Sr2IrGaO6 (C2/m), neutral Sr vacancy, 30-atom cell
functional: DFT (PBEsol)
remark: doubtful
spin polarisation near the Fermi level: -10.06 %

(1 1 0)-oriented Co3Zn surface (P4/mmm), 3.6-Å-thick slab
functional: DFT-LDA
remark: doubtful
spin polarisation near the Fermi level: -74.38 %

(1 1 0)-oriented IrCo2Al surface (P4/mmm), 7.4-Å-thick slab
functional: DFT (PBEsol)
spin polarisation near the Fermi level: -14.40 %
maximum local spin moment: 0.658 μ_B

Rh3Co (P63/mmc), Au(Rh) defect, substitution level 1/18
functional: DFT (PBEsol)
spin polarisation near the Fermi level: -0.69 %

Ta2Mn3Si (P63/mmc), (10-10) surface, 12.5 Å film
functional: HISS
remark: doubtful: the cells may be in different spin or electronic states, so their differences needn't come from the stated change
spin polarisation near the Fermi level: -0.53 %

lacunar spinel Mo4GaS8 (F-43m)
functional: DFT (PBEsol)
remark: doubtful: the smearing may have much effect on the result
spin polarisation near the Fermi level: -5.67 %
maximum local spin moment: 0.096 μ_B

(1 0 0)-oriented CsCuCoS2 surface (I-4m2), 5.7-Å-thick slab
functional: r2SCAN meta-GGA
remark: doubtful
spin polarisation near the Fermi level: -12.08 %

B2 VRu (Pm-3m), Lu substituting for V, 12.5% Lu
functional: DFT (PBEsol)
remark: doubtful
spin polarisation near the Fermi level: 25.61 %
net spin magnetic moment per cell: 3.947 μ_B
maximum local spin moment: 0.743 μ_B

1T-vanadium diselenide, Cd(V) defect, substitution level 1/9
functional: rVV10
remark: doubtful
spin polarisation near the Fermi level: 13.63 %
net spin magnetic moment per cell: 1.187 μ_B
maximum local spin moment: 0.665 μ_B

RhNi2Pt2 (C2/m)
functional: DFT (PBEsol)
spin polarisation near the Fermi level: -15.20 %
maximum local spin moment: 0.564 μ_B
mixing energy relative to RhNi4 and RhPt4 in the I4/m structure: -35.35 meV/atom

Pt2Ni3Cu5 (P-6m2), Au(Ni) defect (site 2 of 2), 16.7% Au doping
functional: HSE06 hybrid DFT
remark: doubtful
spin polarisation near the Fermi level: -8.58 %
net spin magnetic moment per cell: 5.189 μ_B

PVS4 (P-1), neutral V vacancy, 36-atom cell
functional: N12
remark: doubtful: the cells may be in different spin or electronic states, so their differences needn't come from the stated change
spin polarisation near the Fermi level: -3.72 %
net spin magnetic moment per cell: 0.558 μ_B
maximum local spin moment: 0.393 μ_B